Simulation summary

## amorphous InGaO_x (In/Ga = 1/5), Ga atom (bonded to 4 O; 3.87 Å from the defect) at an O vacancy holding two H (charge 0; as two H on metals; the missing O was bonded to 3 Ga; nearest metals Ga at 1.9 Å, Ga at 2.0 Å, Ga at 2.1 Å, Ga at 3.7 Å and Ga at 3.9 Å)
HSE06 on r2SCAN geometries results
remark: such values missed their lab check; a learned potential made the glass
gallium-71 quadrupolar coupling C_Q: 24.6 MHz

## amorphous InGaO_x (In/Ga = 1/1), Ga atom (bonded to 5 O at 1.87 to 2.02 Å), non-defective cell, melt-quench realization 5
HSE06 on r2SCAN geometries results
remark: such values missed their lab check; a learned potential made the glass
gallium-71 quadrupolar coupling C_Q: -15.1 MHz

## In-Ga-Zn oxide (amorphous, 1:3:2 metal atomic ratio), Ga atom (neighbours O at 1.83, 1.86 and 1.96 Å; H at 1.56 Å; nearest metal Ga at 2.90 Å; 1.56 Å from the defect) at an O vacancy holding two H (charge +2; as one H on metal and a hydroxyl; the missing O was bonded to 2 Ga and 2 Zn; nearest metals Zn at 1.5 Å, Ga at 1.9 Å, Zn at 2.2 Å, Ga at 2.3 Å and Ga at 3.3 Å)
LAK on r2SCAN geometries results
remark: such values missed their lab check; a learned potential made the glass
gallium-71 quadrupolar coupling C_Q: 26.9 MHz
electric-field-gradient (EFG) asymmetry η: 0.40

## In-Ga-Zn oxide (amorphous, 2:3:1 metal atomic ratio), Ga atom (bonded to 5 O; 3.66 Å from the defect) at interstitial H (charge -1; as H on metal; nearest metals In at 1.7 Å, In at 3.0 Å, Ga at 3.1 Å, Ga at 3.3 Å and Ga at 3.6 Å)
LAK on r2SCAN geometries results
remark: such values missed their lab check; a learned potential made the glass; usually not the lowest form at this charge
gallium-71 quadrupolar coupling C_Q: -7.5 MHz

## amorphous InGaO_x (In/Ga = 2/1), Ga atom (with a share of the trapped electrons; neighbours O at 1.84, 1.86 and 1.94 Å; nearest metal In at 2.58 Å; 1.94 Å from the defect) at an O vacancy holding one H (charge -1; as H on metal; the missing O was bonded to 2 In and 2 Ga; nearest metals In at 1.9 Å, Ga at 1.9 Å, Ga at 2.1 Å, In at 2.6 Å and Ga at 3.5 Å)
LAK on r2SCAN geometries results
remark: such values missed their lab check; a learned potential made the glass; metals trap two of the electrons, and in HSE06 such forms are almost never as stable as charge +1
gallium-71 quadrupolar coupling C_Q: 15.7 MHz
electric-field-gradient (EFG) asymmetry η: 0.41

## In-Ga-Zn oxide (amorphous, 1:4:1 metal atomic ratio), Ga atom (bonded to 4 O; 3.49 Å from the defect) at an O vacancy holding one H (charge -1; as H on metal; the missing O was bonded to 1 In, 1 Ga and 1 Zn; nearest metals Ga at 1.7 Å, In at 2.0 Å, Zn at 2.2 Å, Ga at 3.2 Å and Ga at 3.7 Å)
LAK on r2SCAN geometries results
remark: such values missed their lab check; a learned potential made the glass; metals trap two of the electrons, and in HSE06 such forms are almost never as stable as charge +1
gallium-71 quadrupolar coupling C_Q: -14.7 MHz

## amorphous In-Ga-Zn oxide (In:Ga:Zn = 1:3:6), Ga atom (bonded to 4 O; 2.97 Å from the defect) at an O vacancy (charge +2; the missing O was bonded to 1 Ga and 3 Zn; nearest metals Zn at 2.0 Å, Zn at 2.0 Å, Ga at 2.2 Å, Zn at 2.8 Å and Ga at 3.0 Å)
HSE06 on r2SCAN geometries results
remark: such values missed their lab check; a learned potential made the glass; includes a lasting rearrangement of the glass
gallium-71 quadrupolar coupling C_Q: 5.9 MHz

## amorphous In-Ga-Zn oxide (In:Ga:Zn = 4:1:1), Ga atom (bonded to 4 O at 1.80 to 1.88 Å), defect-free, quenched sample 5
DFT (r2SCAN) results
remark: such values missed their lab check; a learned potential made the glass
gallium-71 quadrupolar coupling C_Q: -18.0 MHz
electric-field-gradient (EFG) asymmetry η: 0.64

## In-Ga-Zn oxide (amorphous, 3:2:1 metal atomic ratio), Ga atom (bonded to 4 O; 3.65 Å from the defect) at an O vacancy (charge 0; the missing O was bonded to 2 In, 1 Ga and 1 Zn; nearest metals In at 1.7 Å, Ga at 1.8 Å, Zn at 2.2 Å, In at 2.4 Å and In at 3.4 Å)
DFT (r2SCAN) results
remark: such values missed their lab check; a learned potential made the glass
gallium-71 quadrupolar coupling C_Q: 9.2 MHz
electric-field-gradient (EFG) asymmetry η: 0.62

## amorphous Ga2O3, Ga atom (bonded to 4 O; 3.86 Å from the defect) at an O vacancy holding one H (charge +1; as H on metal; the missing O was bonded to 3 Ga; nearest metals Ga at 1.9 Å, Ga at 2.2 Å, Ga at 2.2 Å, Ga at 3.2 Å and Ga at 3.4 Å)
LAK on r2SCAN geometries results
remark: such values missed their lab check; a learned potential made the glass
gallium-71 quadrupolar coupling C_Q: -31.3 MHz

## amorphous GaZnO_x (Ga/Zn = 2/1), Ga atom (bonded to 4 O; 3.66 Å from the defect) at an O vacancy holding one H (charge -1; as H on metal; the missing O was bonded to 2 Ga and 1 Zn; nearest metals Ga at 1.8 Å, Ga at 1.9 Å, Ga at 3.1 Å, Ga at 3.1 Å and Zn at 3.3 Å)
DFT (r2SCAN) results
remark: such values missed their lab check; a learned potential made the glass; metals trap two of the electrons
gallium-71 quadrupolar coupling C_Q: -14.4 MHz
electric-field-gradient (EFG) asymmetry η: 0.21

## amorphous InGaO_x (In/Ga = 1/2), Ga atom (bonded to 4 O; 3.28 Å from the defect) at interstitial H (charge -1; as a hydroxyl; nearest metals Ga at 2.4 Å, Ga at 2.5 Å, Ga at 2.8 Å, In at 2.9 Å and In at 3.2 Å)
DFT (r2SCAN) results
remark: such values missed their lab check; a learned potential made the glass; metals trap two of the electrons, and in HSE06 such forms are almost never as stable as charge +1; includes a lasting rearrangement of the glass
gallium-71 quadrupolar coupling C_Q: 34.3 MHz
electric-field-gradient (EFG) asymmetry η: 0.57